Simulation summary

1. SrW2O6 (space group C2/m), biaxial ε∥ = -0.5%, (001) plane: HSE06 theoretical band gap 2.57 eV
2. YTiNb2Ge2 (space group P4mm): PBEsol theoretical band gap 0.00 eV
3. Sr4Ir4AlGaSi2 (space group I4mm): PBEsol theoretical band gap 0.00 eV
4. Pd2P4S5O7 (space group P1): r²SCANh theoretical band gap 2.40 eV
5. CdCu4O5 (space group I-4m2): PBEsol theoretical band gap 0.00 eV
6. MoRuNi2 (space group I-4m2): LDA theoretical band gap 0.00 eV
7. BaCd2N2 (space group P-3m1): HSEsol theoretical band gap 0.81 eV
8. HfAuCu4 (space group F-43m), at 2 GPa: HSE06 theoretical band gap 0.00 eV
9. AlSeI (space group C2/m): HSE06+D3 theoretical band gap 2.82 eV
10. Sc3In3GaN7 (space group R3m): GW (G0W0@r²SCAN) theoretical band gap 1.99 eV
11. Ta2WMo (space group P4/mmm): WC theoretical band gap 0.00 eV
12. V8Rh (space group I4/mmm), uniaxial [001] strain of +2.4%, laterally clamped: HSEsol theoretical band gap 0.00 eV